formula; space group; theory; result
cubic KHg3; Pm-3m, cubic; r2SCAN meta-GGA; "calculated density 8.92 g/cm³; energy relative to the most stable decomposition products 39 meV/atom; crystal binding energy relative to isolated atoms 0.78 eV atom⁻¹; electronic DOS g(EF) 0.39 per eV per atom"
tetragonal U4Rh2C3; P4/mmm, tetragonal; DFT (PBE); "calculated density 13.64 g/cm³; energy relative to the most stable decomposition products 49 meV/atom; crystal binding energy relative to isolated atoms 6.94 eV atom⁻¹; electronic DOS g(EF) 1.83 per eV per atom"
cubic VRu4Be3; Im-3m, cubic; r2SCAN meta-GGA; "calculated density 8.78 g/cm³; crystal binding energy relative to isolated atoms 5.41 eV atom⁻¹; electronic DOS g(EF) 0.68 per eV per atom"
monoclinic Ba2Ca(PO4)2; C2/m, monoclinic; r2SCAN meta-GGA; "calculated density 3.90 g/cm³; energy relative to the most stable decomposition products 49 meV/atom; crystal binding energy relative to isolated atoms 5.84 eV atom⁻¹"
Sb2Te2Se; R3m; r2SCAN+D4; "calculated density 6.16 g/cm³; energy relative to the most stable decomposition products 21 meV/atom"
rhombohedral MnTcBr6; R3, rhombohedral; r2SCAN meta-GGA; "calculated density 4.37 g/cm³; energy relative to the most stable decomposition products -25 meV/atom; crystal binding energy relative to isolated atoms 3.04 eV atom⁻¹"
tetragonal Bi2PtI2; I4/m, tetragonal; r2SCAN+rVV10; "calculated density 7.56 g/cm³; energy relative to the most stable decomposition products 275 meV/atom; crystal binding energy relative to isolated atoms 2.95 eV atom⁻¹; electronic DOS g(EF) 0.26 per eV per atom"
Tl3AlF6; P-3m1; DFT (PBE); "calculated density 6.30 g/cm³; energy relative to the most stable decomposition products 2 meV/atom; crystal binding energy relative to isolated atoms 4.14 eV atom⁻¹"
Al4CO4; Cmc21; DFT (PBE); "calculated density 2.67 g/cm³; energy relative to the most stable decomposition products -32 meV/atom; crystal binding energy relative to isolated atoms 6.05 eV atom⁻¹"
Ba2ThSe6; I41/amd; r2SCAN+rVV10; "calculated density 6.09 g/cm³; energy relative to the most stable decomposition products 20 meV/atom; crystal binding energy relative to isolated atoms 4.79 eV atom⁻¹"
orthorhombic Li3PS4; Pmc21, orthorhombic; r2SCAN meta-GGA; "calculated density 1.91 g/cm³; energy relative to the most stable decomposition products 6 meV/atom; crystal binding energy relative to isolated atoms 3.57 eV atom⁻¹"
RbMn2O3(OH); P-1; r2SCAN+U+rVV10; calculated density 4.68 g/cm³